{"formula": "Al3B3N5P", "sg": "Amm2", "xc": "LAK", "N(E) within ~0.4 eV of EF [states/eV per atom]": 0.071}
{"formula": "FeCo", "sg": "No. 74", "xc": "PBE", "N(E) within ~0.4 eV of EF [states/eV per atom]": 1.355, "spin polarisation near the Fermi level [%]": -11.23, "maximum site-projected spin moment [Bohr magnetons]": 2.307, "expt.": "Fe0.5Co0.5 (B2, Pm-3m): ordered moment 3 μB (for Fe, ordered alloy, approximate value, polarised neutron diffraction)"}
{"formula": "NbZrCN", "sg": "No. 99", "case": "under uniaxial strain of +1.5% in the [001] direction", "xc": "r2SCAN", "N(E) within ~0.4 eV of EF [states/eV per atom]": 0.371, "uniaxial stress σ (positive in tension) [GPa]": 7.090}
{"formula": "ordered Hf0.5Zr0.5NbSe4", "sg": "No. 25", "case": "at a pressure of 7.5 GPa", "xc": "LAK", "N(E) within ~0.4 eV of EF [states/eV per atom]": 0.365}
{"formula": "Ir3La7", "sg": "No. 186", "xc": "r2SCAN", "N(E) within ~0.4 eV of EF [states/eV per atom]": 1.020}
{"formula": "NiLiP2O7", "sg": "No. 5", "case": "-1.6% biaxial strain parallel to (100)", "xc": "PBEsol", "N(E) within ~0.4 eV of EF [states/eV per atom]": 0.228, "spin polarisation near the Fermi level [%]": 45.50, "maximum site-projected spin moment [Bohr magnetons]": 0.805, "energy difference ΔE with respect to the unstrained lattice [meV per atom]": 3.555, "mean biaxial stress (tension positive) [GPa]": -3.715}
{"formula": "Ni5Ge3", "sg": "No. 15", "case": "under uniaxial strain of +2% in the [001] direction", "xc": "PBEsol", "N(E) within ~0.4 eV of EF [states/eV per atom]": 0.530, "energy difference ΔE with respect to the unstrained lattice [meV per atom]": 2.482, "uniaxial stress σ (positive in tension) [GPa]": 3.304}
{"formula": "In2Ag9Au", "sg": "No. 65", "case": "[001], [010] shear strain component = +1.12%", "xc": "LDA", "N(E) within ~0.4 eV of EF [states/eV per atom]": 0.294}